Calculated properties

Crystal  Space group  System  Functional  Remark  Activation energy for P-vacancy-mediated diffusion at equilibrium under Mo-rich conditions, referenced to the most stable site [eV]  Equilibrium activation energy Q for diffusion via P vacancies in the P-rich limit, measured from its lowest-energy site [eV]
Mo1 P1  P-6m2  iron impurity atoms dissolved, chemical-potential range limited by precipitation of the pure elements or by vacancies forming spontaneously, without other compounds as competing phases  DFT (r2SCAN)  this method missed its lab check; this route is in doubt  3.98  8.22